Simulation summary

hexagonal perovskite Ba5Nb4O15, Ca substitutional on Nb (3-fold site), 1 of 4 replaced
functional: PBEsol+SOC
total spin magnetic moment of the cell: 3.002 μB
largest atomic spin magnetic moment: 0.799 μB
maximum absolute local orbital moment: 0.002 μB

Ta3Nb3AsP5 (space group Cm), neutral missing P atom (next to 2 Nb and 4 Ta), 36-atom host supercell, chemical potentials taken from the elemental phases
functional: r2SCAN
remark: doubtful
ΔE_f: 4.38 eV

Ba2Cu4SnSb3 (space group P-4m2), neutral interstitial B, simulation box of 30 atoms
functional: PBEsol
DOS within ~0.4 eV of E_F: 0.350 states/eV per atom

GaTaO4 (gallium orthotantalate) (space group C2/m)
functional: PBEsol
Voigt–Reuss–Hill shear modulus: 56.62 GPa
Young's modulus (Voigt–Reuss–Hill average): 153.8 GPa
ν_H: 0.358
speed of sound (longitudinal, polycrystalline): 6.072 km/s
speed of sound (shear waves, polycrystal): 2.856 km/s

Pt9Sn2Bi (space group P4/mmm), neutral missing Pt atom (site 1 of 4), 24-atom host supercell, chemical potentials taken from the elemental phases
functional: PET-OMat-S (machine-learned potential)
ΔE_f: 0.28 eV

K2PdSe2 (space group Immm)
functional: SCAN+rVV10
calculated widest gap in the density of states around E_F: 1.078 eV
calculated electronic gap between occupied and empty levels: 1.078 eV

CdZn2Se3 (10-10) surface (space group P31m), d_slab = 12.2 Å
functional: HSE06
γ_surf: 0.28 J m⁻²

RhPd2In6 (space group P-3m1), (10-10) surface, 7.8 Å film
functional: MS1
remark: doubtful
DOS within ~0.2 eV of E_F: 0.479 states/eV per atom

CaYS2 (space group P63/mmc), (11-20) surface, 5.8 Å film
functional: HSE06
work function Φ: 2.50 eV

ScZnVO4 (space group Imma), neutral Sc-on-Zn antisite, 28-atom cell
functional: HSE06
DOS within ~0.4 eV of E_F: 0.059 states/eV per atom
spin polarization near the Fermi level: 99.94 %
total spin magnetic moment of the cell: 9 μB
largest atomic spin magnetic moment: 1.933 μB

tetragonal dimagnesium titanate
functional: HSE12
calculated widest gap in the density of states around E_F: 5.814 eV
calculated electronic gap between occupied and empty levels: 5.814 eV

YAlO3 (yttrium monoaluminate) (space group Pmc21), (110) face, d_slab = 11.8 Å
functional: r2SCAN
ionization potential: 6.26 eV

La3PbC (space group R-3m), Al substituting for Pb, 1 in 7
functional: PBEsol
DOS within ~0.4 eV of E_F: 0.576 states/eV per atom

Sr2CaLaIr (space group P4/mmm), neutral missing Sr atom, 30-atom host supercell, chemical potentials taken from the elemental phases
functional: MS-PBEl
remark: doubtful: it includes the strain energy of another functional's geometry
ΔE_f: 1.27 eV

Ag2GaS3 (010) surface (space group Cc), d_slab = 17.9 Å
functional: PBEsol
DOS within ~0.2 eV of E_F: 0.614 states/eV per atom

Ge4Sb2Te5Se (space group Pm)
functional: rVV10
DOS within ~0.4 eV of E_F: 0.294 states/eV per atom
ΔH_mix relative to Ge2SbSe3 (P21/m) and Ge2SbTe3 (P21/m): -2.216 meV atom⁻¹

YNiSn (10-10) surface (space group P-62m), d_slab = 12.5 Å
functional: PBEsol
calculated band gap E_g: 0.00 eV

In2Si2TeS5, sheet
functional: PBEsol
remark: doubtful: the cell and its end members may not have kept one structure
mixing energy relative to isostructural InSiTe3 and InSiS3 sheets: 12.09 meV atom⁻¹

BaTa2Se5S (space group Cm)
functional: HSE06
volume per atom: 30.0 Å3/atom

KOsOBr4 (space group C2/m)
functional: LDA
DOS within ~0.2 eV of E_F: 0.971 states/eV per atom
spin polarization near the Fermi level: -8.45 %
largest atomic spin magnetic moment: 0.168 μB

CoPS (space group P21/c), (110) surface, 11.3 Å film
functional: r2SCAN
ionization potential: 4.96 eV

Ru6NiCu2Al5 (space group P4mm)
functional: PBEsol
single-crystal elastic constant C33: 309.7 GPa
single-crystal elastic constant C44: 143.8 GPa
ν_H: 0.293

CsNa2H2F (010) surface (space group Immm), d_slab = 6.9 Å
functional: r2SCAN
γ_surf: 0.26 J m⁻²

Ti3Ta2Ru4Co (space group P4mm)
functional: PBEsol
lowest optical phonon frequency at Γ (imaginary shown as negative): 53.53 cm^-1